## bare monoclinic-phase HfO2 (001) substrate, C atom (in C6H16NSi; bonded to H, N and 2 C; one of 2 alike) of reacted SiH3(NiPr2) (split into C6H16NSi (on Hf and O) and H (on Hf)), areal coverage of 0.95 per square nanometer
r2SCAN+rVV10 results
remark: the surface is metastable, as it has a lower form; other products may be lower
bond length C-H: 1.09 Å
bond length C-N: 1.48 Å
bond length C-C: 1.53 Å
height above the adsorbate-free surface's top heavy atom: 3.0 Å

## bare (010) face of beta-Ga2O3, C atom (bonded to H and 2 O, and to O of the surface) of intact adsorbed HCOOH, areal coverage of 0.73 per square nanometer
r2SCAN+rVV10 results
remark: the surface is metastable, as it has a lower form; at best metastable, as a reacted form is lower; a bond of the surface opens
bond length C-H: 1.10 Å
shortest bond length C-O: 1.34 Å
longest bond length C-O: 1.41 Å
bond length C-O (to the surface): 1.46 Å
height above the adsorbate-free surface's top heavy atom: 1.3 Å

## bare Ta(110), C atom (in CH3In; bonded to 3 H and In) of reacted InMe3 (split into CH3In (on Ta) and 2 × CH3 (on Ta)), coverage 0.81 per nm²
r2SCAN+rVV10 results
remark: other products may be lower
bond length C-H: 1.09 Å
bond length C-In: 2.15 Å
height above the adsorbate-free surface's top heavy atom: 4.5 Å

## Si(111) with a full monolayer of H, one bound to each top Si atom, C atom (in C2H2F3O2; bonded to H, 2 O and C) of reacted CF3COOH (turned into C2H2F3O2 (with H from the slab, on Si)), areal coverage of 0.87 per square nanometer
r2SCAN+rVV10 results
remark: other products may be lower
bond length C-H: 1.10 Å
shortest bond length C-O: 1.39 Å
longest bond length C-O: 1.40 Å
bond length C-C: 1.53 Å
height above the adsorbate-free surface's top heavy atom: 2.6 Å

## bare amorphous InGaZnO4, C atom (bonded to H and 2 C, and to Zn of the surface; one of 2 alike) of adsorbed InCp (with a ligand detached from its metal), coverage 0.86 per nm²
r2SCAN+rVV10 results
remark: one small patch, and a learned potential made the glass; partly dissociated, with a bond stretched by over 18%
bond length C-H: 1.08 Å
shortest bond length C-C: 1.40 Å
longest bond length C-C: 1.43 Å
bond length C-Zn (to the surface): 2.19 Å
height above the adsorbate-free surface's top heavy atom: 1.0 Å

## bare anatase TiO2(101), C atom (bonded to H, 2 C and Mg; one of 2 alike) of intact adsorbed MgCp2, coverage 0.86 per nm²
r2SCAN+rVV10 results
remark: partly dissociated, with a bond stretched by over 18%
bond length C-H: 1.09 Å
shortest bond length C-C: 1.41 Å
longest bond length C-C: 1.44 Å
bond length C-Mg: 2.26 Å
height above the adsorbate-free surface's top heavy atom: 2.4 Å

## clean (0001) surface of ruthenium, C atom (bonded to H, 2 C and Hf; one of 6 alike) of intact adsorbed HfCp2Me2, areal coverage of 0.99 per square nanometer
r2SCAN+rVV10 results
remark: partly dissociated, with a bond stretched by over 18%
bond length C-H: 1.08 Å
shortest bond length C-C: 1.41 Å
longest bond length C-C: 1.42 Å
bond length C-Hf: 2.53 Å
height above the adsorbate-free surface's top heavy atom: 3.4 Å

## (0001) face of wurtzite-structure ZnO after hydroxylation, carrying 5.6 OH bridges per nm², C atom (in C3H7O; bonded to H, O and 2 C) of reacted iPrOH (split into C3H7O (on Zn) and H (on O)), areal coverage of 0.92 per square nanometer
r2SCAN+rVV10 results
remark: the slab has an unscreened polarization field; other products may be lower
bond length C-H: 1.10 Å
bond length C-O: 1.41 Å
shortest bond length C-C: 1.52 Å
longest bond length C-C: 1.53 Å
height above the adsorbate-free surface's top heavy atom: 1.7 Å